First-principles data

DD-r2SCAN gives a vacancy of Hf next to a vacancy of O in monoclinic HfO2 in P21/c (on the O site with 3 Hf neighbours at a mean 2.08 Å, net spin 0 μB at charge 0 and 1 μB at charge -1, in a metastable form at charge 0) (remark: one charge is never the lowest (negative U)) a (0/-) CTL above the VBM of 2.00 eV and a (0/-) CTL below the CBM of 4.58 eV.

DD-r2SCAN gives Si on N's site next to Ti on Si's site in β-Si3N4 in P63/m (in its lowest form at each charge) (remark: the spin is unsure; its two charges lie on unlike sites or axes; not checked against measurements) a (2+/+) CTL above the VBM of 2.82 eV, a pressure coefficient of the (+2/+1) charge transition level with respect to the valence band edge of 91 meV/GPa and a ∂(E_CBM − ε(+2/+1))/∂P of -77 meV/GPa.

DD-r2SCAN predicts that Mg on Si's site next to Mg on Si's site in 4H-SiC in P63mc (in its lowest form at each charge) (remark: the spin is unsure; not checked against measurements) has a (0/-) CTL above the VBM of 0.82 eV, a pressure coefficient of the (0/-1) charge transition level with respect to the valence band edge of 1 meV/GPa and a ∂(E_CBM − ε(0/-1))/∂P of 2 meV/GPa.

r2SCAN with HSE06 band edges predicts that cerium on the beryllium site (Ce_Be) in wurtzite beryllia (remark: less sure for a partly filled d or f shell; a charge may not be stable; the host's gap may be too narrow; not checked against measurements) has a (-/2-) CTL above the VBM of 8.84 eV, a (-/2-) CTL below the CBM of 0.72 eV, a (2-/3-) CTL above the VBM of 9.01 eV and a (2-/3-) CTL below the CBM of 0.56 eV.